reaction MoO2(acac)2(g) + 1/4 O2(g) → Mo(s) + 7/2 CH3CHO(g) + 3 CO(g), acac: acetylacetonate by optB88-vdW//rev-vdW-DF2 (remark: this method missed its lab check, putting depositions too far uphill) → reaction energy (electronic) 5.78 eV, ΔG at 200 °C with each gas at 1 bar 1.13 eV, ΔG at 300 °C with each gas at 1 bar 0.25 eV, ΔG at 400 °C with each gas at 1 bar -0.61 eV
loss of H⁺ from [VOF4(H2O)]⁻ to give [VOF4(OH)]²⁻ in aqueous solution by ωB97M-V/SMD//B3LYP-D4 with 12 explicit outer waters (remark: this method missed its lab check; the method's mean absolute error on like measurements is 1.6 log units) → negative base-10 logarithm of the acid dissociation constant at 25 °C 7.5, standard molar Gibbs energy of reaction at 25 °C 42.6 kJ/mol
otherwise hydrogen-terminated Si(001) 2x1 surface with rebonded SB-type steps, reaction SiH4(g) → SiH3* + H* (dissociative adsorption) at two neighbouring rebonded atoms at a step's foot (bare Si and bare Si), 4.73 nm² supercell by r²SCAN+rVV10 → zero-point vibrational energy (ZPVE) correction to the barrier height, measured from the adsorbed state -0.05 eV, ZPE correction to the transition state energy, referenced to the separated reactants -0.03 eV, ZPE correction to the adsorption energy of the unreacted adsorbed state 0.02 eV, ZPE correction to the reaction energy, separated reactants → product 0.05 eV
attack of H3PO4(aq) that breaks the Si–N bond of Si(NH2)3-NHSiF3 (a cluster representing silicon nitride), 3 extra explicit H2O, [etchant] = 1 M, associative alternative to the lowest pathway found by LC-ωPBE-D3(BJ)/SMD//B3LYP-D4 (remark: this method missed its lab check; ωB97M-V's Si-N barriers are far below those from measured etch rates) → effective activation Gibbs energy at 25 °C (maximum rise above the lowest preceding minimum, reactants included) 130.5 kJ/mol
amorphous SiO2 surface bearing 4.1 OH groups per nm², reaction O-H* + MoO2Cl2 → O-MoO2Cl* + HCl at a full inhibitor layer of (diethylamino)trimethylsilane (bound by SiMe3(NEt2) + H* → SiC3H9* + C4H11N; 2.8 per nm²), surface cell area 1.45 nm² by optB88-vdW//r²SCAN+rVV10 (remark: not checked against measurements; one patch of a glass that a learned potential made; the slab has a lower form) → saddle-point energy relative to the isolated reactants 0.71 eV, Ea from the adsorbed state 1.32 eV, E(adsorbed products) − E(separated reactants) 0.05 eV, reaction energy to the fully separated products, referenced to the separated reactants 0.28 eV
(10-14)-oriented MnCl2 surface, reaction Mn* + Cl* + Hhfac(g) → Mn(hfac)* + HCl(g) at a top Mn atom (originally bonded to 5 Cl), 1.58 nm² supercell by rev-vdW-DF2//r²SCAN+rVV10 (remark: not checked against measurements) → reaction energy for uptake of the ligand 0.38 eV
W/Cl/W sandwich with bcc (110) leads and an Cl coverage of 7 atoms/nm², bottom-to-top order, close-packed directions parallel by r2SCAN (remark: this method missed its lab check; an idealized interface; a lower structure may exist) → separation energy per unit area at the weakest plane 1.81 J/m²
amorphous hydrogenated silicon carbonitride (a-SiCN:H) containing 21 at.% hydrogen (Si46N32C26H28 model), one CO2 molecule, most stable site in a single supercell, center 1.59 Å from the nearest unperturbed host atom, shortest guest–host distance d(O–H) = 1.94 Å, static by r²SCAN+rVV10 (remark: the glass is a bond-switching model; for the intact gas, which may also react with the glass) → harmonic vibrational frequency of the guest's highest mode with the glass atoms frozen 2410 1/cm, 2nd highest harmonic eigenfrequency of the guest with the glass immobilised 1360 1/cm, 3rd highest harmonic eigenfrequency of the guest with the glass immobilised 610 1/cm, 4th highest harmonic frequency of the guest (host atoms fixed) 560 1/cm, 5th highest harmonic frequency of the guest (host atoms fixed) 310 1/cm, 6th highest harmonic frequency of the guest (host atoms fixed) 160 1/cm